orthorhombic AgTiO(AsO4) (space group Pna21, #33) by r2SCAN+rVV10 -> atomic volume 13 Å^3/atom